compound & space group & functional & result \\
\hline
Li$_3$CuNi$_2$O$_6$ & C2/m, monoclinic & r2SCAN+U & electron effective mass along the b axis 1.8 m_0; electron mass 5° off the c-axis 2.1 m_0; electron mass in a direction 5° away from the perpendicular to the b–c plane 11 m_0 \\
AgMnPaS$_4$ & Imma, orthorhombic & r²SCAN & conduction-band effective mass along a 2.9 m_0; electron effective mass along the b axis 3.2 m_0; m$_e$*[001] 6.2 m_0 \\
Sr$_2$H$_2$IBr & P4mm, tetragonal & r2SCAN+rVV10 & m$_n$* parallel to the (001) plane 0.51 m_0; m$_e$*[001] 0.54 m_0 \\
Rb$_3$UPu$_3$S$_8$ & R-3m, rhombohedral & r2SCAN+rVV10 & m$_n$* parallel to the (001) plane 5.2 m_0 \\